First-principles data

Q: What does RPBE give for ruthenium at the aluminum position (RuAl) in CuAl (No. 12) (Al site, Wyckoff position 4i, nearest neighbor Cu at 2.50 Å, β = 125°) (remark: not checked against measurements)?
A: The ΔE_f relative to the most stable Ru site (Cu-rich limit set by E_f = 0 for a native defect) is 2.34 eV, the ΔE_f relative to the most stable Ru site (Al-rich limit set by E_f = 0 for a native defect) is 3.14 eV and the E_f − E_f,min for Ru sites at mid-range chemical potentials is 2.74 eV.

Task: estimate the r²SCAN on r²SCAN+rVV10 geometries result for the reaction La-O + HF → La-F + H-O of one molecule with one La-O bond in amorphous La2O3 (lowest found in a search over such bonds) (remark: the same calculation in r2SCAN+rVV10 missed its lab check on reaction energies; a learned potential made the glass; the search is unsure in glasses with a metal; the attacked bond doesn't fully break).
Answer: ΔE_r with respect to the isolated gas molecule and the empty glass host (exothermic if < 0) -3.02 eV

Q: What does harmonic transition-state theory on RPBE//rev-vdW-DF2 give for Ir(CH2CHCH2)2* → Ir(CH2CHCH2)(CH2CHCH)* + H* on Ir(211)?
A: The log10 k_fwd (s⁻¹) at 200 °C is 8.9, the log10 k_fwd (s⁻¹) at 300 °C is 9.7, the log10 k_fwd (s⁻¹) at 400 °C is 10.2 and the log₁₀(k_−1/s⁻¹), reverse step, per site with θ = 1 for each reacting adsorbate, T = 300 °C is 6.3.

Q: What does r²SCAN on HSE06 geometries give for Ti on Ga's site in wurtzite GaN (P63mc) (charge 0, spin 1/2, about Cs symmetry, nucleus: Ti with 4 N at 1.99 to 2.04 Å, part of the defect and with the most spin) (remark: transition-metal guests' couplings missed their lab check; much of the isotropic part may be the PAW potential's error; the orbital term is left out, and may be large; in a test radical the isotropic part was over 25% off the all-electron value)?
A: The isotropic hyperfine parameter a for ⁴⁷Ti is 19.9 MHz.

Task: estimate the r²SCAN + Landauer transport result for Cu on the Ru site at the Σ3 (111)[1-10] symmetric tilt grain boundary of CsCl-type RuAl (solute coverage of 3.24 nm⁻²) (remark: this method missed its lab check on pure metals' clean boundaries; the solute hardly binds there; the solute's site lies off the boundary plane; the functionals differ widely on the added resistance; may not be converged).
Answer: excess specific resistance relative to the clean boundary 0.16 fΩ m², area-normalized resistance 1.67 fΩ m², 1 − T̄ (T̄ = mean electron transmission probability) 69.8 % and area-normalized Landauer conductance 0.4188 ×10¹⁵ S/m²

Task: estimate the r²SCAN+rVV10 result for the reaction Ru(CO)2* → Ru(CO)2(g) at the added Ru atom (originally bonded to 3 Ru) on Ru(0001) with an adatom (1.57 nm² cell) (remark: not checked against measurements; a state may be metastable; its electronic state is in doubt).
Answer: desorption energy of the etching product 4.35 eV

Task: estimate the hybrid DFT (HSE06) result for Mg/Sn co-substituted wurtzite AlN with cation-site fractions of 25% Mg and 25% Sn (fully relaxed, single Al24Mg12Sn12N48 SQS).
Answer: stiffened longitudinal acoustic velocity along c 8.37 km s⁻¹

Task: estimate the optB88-vdW//rev-vdW-DF2 result for HfNCl2 adsorbed on HfN(100) exposing both Hf and N atoms (remark: the same calculation in rev-vdW-DF2 missed its lab check; the program warned about an electronic state).
Answer: formation energy taking Hf(s), HCl(g), NH3(g) and H2(g) as the reference states -5.85 eV

Q: What does DFT (r2SCAN) give for an extra Ru atom in amorphous ZrO2 (charge +2, mean over cells) (remark: a learned potential made the glass; an electronic state is unsure)?
A: The Bader charge of ruthenium (Ru) at the saddle point of the diffusion hop is 0.99 e, the net spin moment at the transition state of migration is 0 Bohr magnetons, the Ru nearest-neighbor distance at the top of the migration barrier is 1.91 Å and the deformation energy of the glass at the diffusion transition state is 4.22 eV.

Task: estimate the RPBE//r²SCAN+rVV10 result for the reaction 1/2 F2(g) → F(surface) on F-covered Al(100) at a coverage of 9.4 F atoms/nm², starting from the clean surface (1.27 nm² supercell) (remark: r2SCAN+rVV10 missed its lab check; a rebuilt layer, which a real surface needn't reach).
Answer: mean energy change of the reaction on going from zero to this coverage -4.21 eV and average ΔE of reaction over the coverage range from 6.3 per nm² to the present coverage -4.26 eV

Q: What does scalar-relativistic r²SCAN give for a pair of neutral Be and Cu atoms in vacuum (lowest-energy state found, μ > 0 for Cu(δ+) polarity)?
A: The electric dipole moment μ(r = 0.8 Å) is -0.99 D, the electric dipole moment μ(r = 0.9 Å) is 0.19 D, the electric dipole moment μ(r = 1 Å) is 0.34 D, the electric dipole moment μ(r = 1.1 Å) is 0.46 D, the electric dipole moment μ(r = 1.2 Å) is 0.57 D and the electric dipole moment μ(r = 1.3 Å) is 0.66 D.

Q: What does harmonic transition-state theory on RPBE//rev-vdW-DF2 give for cleavage of iodine from surface-bound SiH2I2, with SiH2I and I both staying adsorbed, on Mo3Si(110) terminated by silicon (remark: it probably has a faster way to split)?
A: The log10 k_fwd (s⁻¹) at 200 °C is 10.6, the log10 k_fwd (s⁻¹) at 300 °C is 11.0, the log10 k_fwd (s⁻¹) at 400 °C is 11.2, the log₁₀(k_−1/s⁻¹), reverse step, per site with θ = 1 for each reacting adsorbate, T = 300 °C is 10.0 and the log10 of the probability of reaction per surface impingement from the gas at 300 °C is 0.0.

Q: What does DFT-PBEsol give for tetragonal (P42/nmc) ZrO2 with Si on 6.25% of the cation sites (clamped to the polar phase's (001) plane at -3% biaxial strain, in its own lowest orientation, one quasi-random Zr30Si2O64 cell) (remark: not checked against measurements; the tetragonal cell is distorted, and is tetragonal only on average)?
A: The minimum pseudocubic lattice parameter is 4.887 Å, the b_pc (a_pc ≤ b_pc ≤ c_pc) is 5.131 Å and the largest pseudocubic lattice parameter is 5.258 Å.

Task: estimate the LAK with a full core hole on r²SCAN geometries result for an O atom (neighbours Zn at 1.84 Å (which has 3 O), Zn at 1.90 Å (4 O), In at 2.07 Å (6 O)) in low-density a-InGaZnO4 model with ρ = 4.75 g·cm⁻³ (sample 3, generated by quenching, no defect introduced, smeared by 1 eV, energy axis anchored to the peak position measured for ZnO) (remark: such values missed their lab check; a learned potential made the glass).
Answer: O K-edge onset energy (σ = 0.25 Mb) 531.52 eV, centroid energy of the O K-edge absorption spectrum between 528 and 548 eV 538.47 eV, O K-edge XAS peak position (1st of 3 peaks) 533.2 eV, position of the 2nd of 3 oxygen K-edge absorption peaks 537.8 eV and energy position of peak 3 of 3 in the O K-edge absorption spectrum 541.5 eV

Q: What does BEEF-vdW on rev-vdW-DF2 geometries give for an ordered monolayer of the thiol C11H24S (R-SH → RS* + ½ H2, R = undecyl) on clean W(110) (grafting density 3.54 molecules/nm², 1 per simulation cell) (remark: this kind of calculation missed its lab check; such changes were mostly too negative)?
A: The work function shift relative to the uncoated surface is -1.65 eV.

Task: estimate the r²SCAN ΔSCF on r²SCAN+rVV10 geometries result for an N atom (bonded to 2 C, and to Si of the surface) of intact adsorbed pyridine on NiSi(010) (clean surface, Pnma indexing, b = shortest axis) (coverage 0.89 × 10¹⁴ cm⁻²) (remark: not checked against measurements; the thin slab distorts; the surface is metastable, as it has a lower form).
Answer: core-level N 1s binding-energy shift (relative to N bonded to 2 C in gaseous pyridine, after adding the adsorbate-free surface's work function) -0.98 eV, initial-state part of the N 1s shift (relative to N bonded to 2 C in gaseous pyridine, after adding the adsorbate-free surface's work function) 2.20 eV and final-state (screening) part of the N 1s shift (relative to N bonded to 2 C in gaseous pyridine, after adding the adsorbate-free surface's work function) -3.18 eV